DFT results

1. cubic ScB12, (110) biaxial strain, ε = -1.5%: DFT-PBE density of states within about 0.4 eV of the Fermi energy 0.078 states/eV per atom